Within PBEsol, A15 V3Al (remark: doubtful: the cell's symmetry or starting geometry may have kept it from a lower structure) is found to have a density of states within about 0.2 eV of the Fermi energy of 1.940 states/eV per atom. Co2Ag (#140) was studied in PBEsol, where its density of states within about 0.2 eV of the Fermi energy equals 0.953 states/eV per atom, its spin polarization ratio near the Fermi energy equals -66.57 % and its max. atomic spin moment ms equals 1.740 Bohr magnetons. Within N12, Mn4Ga (I4/m) is found to have a density of states within about 0.2 eV of the Fermi energy of 1.458 states/eV per atom. MoNiAg2Al6 (#38) was studied in SCAN, where its density of states within about 0.2 eV of the Fermi energy equals 0.279 states/eV per atom. Ti6GaSn (Pmm2) was studied in OFR2, where its density of states within about 0.2 eV of the Fermi energy equals 0.925 states/eV per atom. Within BEEF-vdW, Cu4TeSe5 (I4/m) is found to have a density of states within about 0.2 eV of the Fermi energy of 0.573 states/eV per atom. Pd2CuAl4 (R-3m) was studied in mBEEF, where its density of states within about 0.2 eV of the Fermi energy equals 0.289 states/eV per atom. Within PBEsol, HfTa (#221) (-0.75% isotropic strain within the (001) plane) is found to have a density of states within about 0.2 eV of the Fermi energy of 1.801 states/eV per atom, a mean Fermi velocity ⟨vF⟩ of 4.395 10⁵ m/s, a strain energy of -0.014 meV atom⁻¹ and a mean biaxial stress (tension positive) of -0.235 GPa. Nb3Ru4In (#166) was studied in LDA, where its density of states within about 0.2 eV of the Fermi energy equals 1.058 states/eV per atom. Within r2SCAN, Zn2InBi2 (#139) is found to have a density of states within about 0.2 eV of the Fermi energy of 0.318 states/eV per atom. Within HSE06, Cd5Sn3 (#123) is found to have a density of states within about 0.2 eV of the Fermi energy of 0.352 states/eV per atom. VNbWRu3 (#99) (+1.6% (001) biaxial strain, out-of-plane dimension fixed) was studied in OFR2, where its density of states within about 0.2 eV of the Fermi energy equals 0.897 states/eV per atom. Within LDA, Ir3Pt2Al5 (#123) is found to have a density of states within about 0.2 eV of the Fermi energy of 0.242 states/eV per atom. Within r2SCAN, TiMnCoGa (#216) (-2.4% isotropic strain within the (001) plane) (remark: doubtful) is found to have a density of states within about 0.2 eV of the Fermi energy of 0.847 states/eV per atom, a mean Fermi velocity ⟨vF⟩ of 2.156 10⁵ m/s, a spin polarization ratio near the Fermi energy of -36.16 %, a max. atomic spin moment ms of 3.413 Bohr magnetons, a strain energy of 3.860 meV atom⁻¹ and a mean biaxial stress (tension positive) of -1.645 GPa. Within LDA, BaFe2Si (#194) is found to have a density of states within about 0.2 eV of the Fermi energy of 0.829 states/eV per atom, a spin polarization ratio near the Fermi energy of 45.99 % and a max. atomic spin moment ms of 0.742 Bohr magnetons. Within PBEsol, MgTi2TaO6 (#146) (+1.6% (0001) biaxial strain, out-of-plane dimension fixed) (remark: doubtful: the average over energy may be far from the value at the Fermi level itself, and can even change the other way) is found to have a density of states within about 0.2 eV of the Fermi energy of 0.471 states/eV per atom. TaPtSe2Te2 (#164) was studied in vdW-DF-cx, where its density of states within about 0.2 eV of the Fermi energy equals 0.430 states/eV per atom. RuPtCuAl (#216) was studied in HSEsol (remark: doubtful: the average over energy may be far from the value at the Fermi level itself, and can even change the other way), where its density of states within about 0.2 eV of the Fermi energy equals 0.585 states/eV per atom. Within HSE06, BaAu (#62) is found to have a density of states within about 0.2 eV of the Fermi energy of 0.451 states/eV per atom. Within HSE06, Mo2GaC (#160) is found to have a density of states within about 0.2 eV of the Fermi energy of 0.344 states/eV per atom and a mean Fermi velocity ⟨vF⟩ of 6.361 10⁵ m/s. Sc2InO (#166) (pressurized to 3 GPa) was studied in PBEsol, where its density of states within about 0.2 eV of the Fermi energy equals 0.288 states/eV per atom and its mean Fermi velocity ⟨vF⟩ equals 5.084 10⁵ m/s. Within r2SCAN+SOC, Hf4Ru3Zn (P4/mmm) is found to have a density of states within about 0.2 eV of the Fermi energy of 0.206 states/eV per atom. Within HSE06, Co3AgCu4 (#25) (lattice fixed to that of Pt3AgCu4) is found to have a density of states within about 0.2 eV of the Fermi energy of 0.273 states/eV per atom, a spin polarization ratio near the Fermi energy of -14.34 % and a max. atomic spin moment ms of 2.088 Bohr magnetons. Within SCAN+rVV10, Pt7AuSn (#44) is found to have a density of states within about 0.2 eV of the Fermi energy of 0.823 states/eV per atom. Pt5CuP (P4/mmm) was studied in rSCAN, where its density of states within about 0.2 eV of the Fermi energy equals 0.720 states/eV per atom. Within mBEEF, Nb2MnRu3 (#123) (remark: not the ground state) is found to have a density of states within about 0.2 eV of the Fermi energy of 0.470 states/eV per atom, a spin polarization ratio near the Fermi energy of 3.75 % and a max. atomic spin moment ms of 3.914 Bohr magnetons. RhPdNi2Sn2 (#99) was studied in SCAN, where its density of states within about 0.2 eV of the Fermi energy equals 0.461 states/eV per atom. VPt4Si5 (P3m1) (+2.4% biaxial strain in the (0001) plane) was studied in SCAN+rVV10, where its density of states within about 0.2 eV of the Fermi energy equals 0.319 states/eV per atom, its strain energy equals 18.75 meV atom⁻¹ and its mean biaxial stress (tension positive) equals 8.049 GPa. Sc2HfNiCu2Al3 (#38) was studied in MS-PBEl, where its density of states within about 0.2 eV of the Fermi energy equals 0.552 states/eV per atom. Within rSCAN, PbVNO2 (#123) is found to have a density of states within about 0.2 eV of the Fermi energy of 0.274 states/eV per atom. Within rSCAN, TiW6Al (P4/mmm) is found to have a density of states within about 0.2 eV of the Fermi energy of 0.733 states/eV per atom. Within LDA, Ni3Cu5 (#99) is found to have a density of states within about 0.2 eV of the Fermi energy of 0.916 states/eV per atom.